First-principles data

atomic Si overlayer on Al/Cu-terminated η2-CuAl(001) (b < c < a setting), surface cell area 1.23 nm²; r2SCAN+rVV10//rev-vdW-DF2 (remark: not checked against measurements; lies above a mixture of thinner and denser layers in rev-vdW-DF2); mean formation energy per adsorbate at 8.1 per nm², against SiH₄(g) and H₂(g): 0.02 eV
alpha-quartz SiO2 (P3221), Hf on Si's site next to interstitial Li, charge 0, spin 1/2, about C2 symmetry, nucleus: Hf with 4 O at 1.94 to 2.05 Å, part of the defect and with the most spin; PBEsol on HSE06 geometries (remark: hardly checked against measurements for such a metal; this charge is never the stable one; the orbital term is left out, and may be large; the isotropic part lacks core polarization); Hf-177 isotropic HFCC: 695 MHz; dipolar ¹⁷⁷Hf hyperfine coupling constant T (A∥ = a_iso + 2T): 3.76 MHz
unpassivated a-InGaZnO₄, one impact of a neutral 5 eV H atom, normally incident, aim offset 0.1 Å from the highest In atom, line passing O (at the top) at 1.69 Å and In (1.2 Å below the top) at 0.10 Å, slab 0 K; r2SCAN molecular dynamics (remark: one trajectory, not a mean; a learned potential made the glass); H projectile depth at deepest penetration (from the topmost host atom, positive downward): 0.01 Å; projectile–Ga distance of closest approach: 3.13 Å; projectile–In distance of closest approach: 1.18 Å; projectile–O distance of closest approach: 1.70 Å; maximum O recoil energy in the slab: 0.11 eV; maximum In recoil energy in the slab: 0.17 eV
single Mo adatom on 3% biaxially tensile-strained Pt(111); transition-state theory on PBEsol (remark: not checked against measurements); surface-diffusion hop rate per path, lowest-barrier direction, 25 °C: 30 s⁻¹; surface-diffusion hop rate per path, lowest-barrier direction, 100 °C: 5500 s⁻¹; surface-diffusion hop rate per path, lowest-barrier direction, 250 °C: 2.1e+06 s⁻¹; surface-diffusion hop rate per path, lowest-barrier direction, 400 °C: 5.7e+07 s⁻¹
bilayer of GaSe-type GaInS2 (S-In-Ga-S from the bottom) on SnS2 midway between AbC AccA and AbC BaaB stacking, atomic planes listed from the bottom, A/B/C for anions, layers strained to share one in-plane unit cell; HSE06-D3(BJ) on r2SCAN+rVV10 geometries (remark: not checked against measurements); electrostatic potential difference (vacuum above minus vacuum below): 447.3 mV
magnesium (P6₃/mmc, no. 194), (10-11) surface, surface relaxed with 1×1 periodicity, 17.0 Å slab terminated at a 2.02 Å interplanar gap, Mg lying 0.37 Å inward of the highest surface atom; r2SCAN; outward displacement from the ideal bulk position: 0.06 Å; in-plane displacement from the bulk position: 0.01 Å; minimum Mg-Mg distance: 3.124 Å
decomposition CHNH₂* → NH₂* + CH* on θ-CuAl₂(101) with Al/Cu termination; optB88-vdW//rev-vdW-DF2 (remark: the same calculation in rev-vdW-DF2 missed its lab check); reaction barrier measured from the adsorbed reactant: 1.05 eV
amorphous InGaZnO_x (In/Ga/Zn molar ratio 1/4/1), Ga atom (bonded to 4 O; 3.90 Å from the defect) at interstitial H (charge +1; as a hydroxyl; nearest metals Ga at 2.5 Å, Ga at 2.6 Å, Ga at 2.6 Å, Ga at 3.1 Å and Ga at 3.2 Å); LAK on r2SCAN geometries (remark: such values missed their lab check; a learned potential made the glass); ⁷¹Ga quadrupole coupling constant (C_Q): 16.5 MHz
Ni occupying Si sites at the coincidence-lattice interface of tetragonal WSi₂(110) against Ti-terminated TiN(111), solute coverage 1 atom per 0.71 nm², 4:9 coincidence cell, 0.2° rotation, TiN strained 1.2% and 0.4%; RPBE (remark: the same calculation in r2SCAN missed its lab check; an idealized interface, with no sites tried inside the TiN; the conductor would break within itself first); Rice-Wang ΔW_sep per solute, solute retained on the cleaved TiN surface (< 0 embrittling): 0.68 eV
HfB2 (P6/mmm), Cr migration by the vacancy mechanism, on Hf's site, paired with a vacancy of Hf, rich limits set by the pure elements or spontaneous vacancies, ignoring other compounds; optB86b-vdW on r2SCAN geometries (remark: the same calculation in r2SCAN missed its lab check; may not be converged with the cell's size; diffusion in real samples may be far faster); E_a for diffusion, equilibrium c_v, Hf-rich: 10.00 eV; E_a for diffusion, equilibrium c_v, B-rich: 6.87 eV
H interstitial near the GeO₂–Ge(110) interface, site in a-GeO₂ at 5.6 Å from interface no. 2, coordinated by 1 O in the +1 state and by 1 O in the -1 state; TASK (remark: one site in one model; its rebonding leaves an atom further out short of a bond; the H stays a proton, with its electrons on the stack's own atoms; the same calculation in HSE06 missed its lab check); effective correlation energy U (negative for negative-U behavior), charge state 0: -0.30 eV
product complex for the gas-phase ligand-exchange reaction GaF₃ + BBr₃ → GaBrF₂ + BBr₂F, 2S+1 = 1; ωB97M-V//ωB97X-D3(BJ) (remark: not checked against measurements); enthalpy relative to the separated reactants at 298 K: -140.6 kJ mol⁻¹
wurtzite aluminum nitride, defect pair of a substitutional B impurity at the Al site and an Al-site vacancy, charge -1, spin 1, about C1 symmetry, nucleus: N with 3 Al at 1.87 Å, 3.49 Å from the atom with the most spin; HSE06; ¹⁴N isotropic hyperfine coupling constant: 14.3 MHz; axial part b of the ¹⁴N hyperfine interaction (A∥ = a_iso + 2b): 17.6 MHz; C_Q(¹⁴N): 5.02 MHz; quadrupolar asymmetry parameter η_Q: 0.02; spin density integrated over the atom's Voronoi cell: 0.762 electrons; site-projected net spin of s character (PAW sphere): 0.020 electrons
(001)-oriented polar orthorhombic Hf₀.₅Zr₀.₅O₂ (space group Pca2_1) between short-circuited oxygen-terminated RuO₂(100) electrodes, 8 cation planes thick, ordered alloy, rutile RuO2 strained to fit the film, abrupt single-domain model, polarization counted from cubic fluorite, with 1/2 O removed for each outermost cation at its top interface, polarized away from the top interface; PBEsol with a finer k-mesh on r2SCAN+rVV10 geometries (remark: the same calculation in HSE06 missed its lab check; sensitive to spin); Φ_n (P pointing away from the interface): 1.84 eV; n-type SBH (polarization into the interface): 1.48 eV; hole Schottky barrier height with polarization pointing away from the interface: 2.19 eV; p-type SBH (polarization into the interface): 2.55 eV
In–As bond cleavage in In(OH)₂(H₂O)-AsH₂ (a cluster model of InAs) by HF in aqueous solution, pathway with the entering group first bound to the metal, at 1 M etchant with 2 more explicit waters; ωB97M-V/SMD//B3LYP-D4 (remark: this method missed its lab check; the metal has fewer neighbors than in many solids, so may react far more easily than its film; the metal may hold too few waters; ωB97M-V's barriers on metals are below measured ones); ΔE‡_elec(gas) contribution to ΔG‡ (25 °C): 164.4 kJ mol⁻¹; implicit solvation term in ΔG‡ (25 °C): -50.4 kJ mol⁻¹; ZPE correction to the activation free energy at 25 °C: -14.6 kJ mol⁻¹; thermal enthalpy contribution to the Gibbs free energy of activation at 25 °C: -1.9 kJ mol⁻¹; ΔG‡ − ΔH‡ at 25 °C (entropic term, −TΔS‡): 5.2 kJ mol⁻¹
gaseous ZnMe(OiPr), name: isopropoxo(methyl)zinc; binary-encounter-Bethe (BEB) theory on Hartree-Fock orbitals with an ωB97M-V threshold (remark: this method missed its lab check); maximum of the total ionization cross section σ_ion(E) for electron collisions: 15.1 Å²